Simulation summary

Crystal & Symmetry & Functional & Remark & Total magnetic moment per atom [μ_B/atom] \\
\hline
Ga$_{23}$Si$_2$As$_{12}$P$_{11}$ & Cm & HSE06 hybrid DFT & - & 0.00 \\
Ag$_2$MgO$_2$ & P$\bar{3}$m1 & r2SCAN meta-GGA & the magnetic order is undecided & 0.17 \\
alpha-Ga2O3 & R-3c & r2SCAN+rVV10 & - & 0.00 \\
Mn12Ge11O32(CO4) & P1 & HSE06 hybrid DFT & the magnetic order is undecided & 0.00 \\
Hf$_{16}$Ni$_{31}$CdAl$_{16}$ & I$\bar{4}$3m & r2SCAN meta-GGA & - & 0.00 \\
CsPt$_8$Si$_8$ & C2/m & r2SCAN meta-GGA & - & 0.00 \\
Sc$_2$ZrB$_5$ & Cmcm & r2SCAN meta-GGA & the magnetic order is undecided & 0.04 \\
NaSr6Ni4O15 & R32 & r2SCAN meta-GGA & - & 0.04 \\